Simulation summary

bismuth oxytelluride in I4/mmm, No. 139 | DFT (r2SCAN) | near-Fermi-level density of states (DOS, window half-width ≈ 0.4 eV) 0.045 states/eV per atom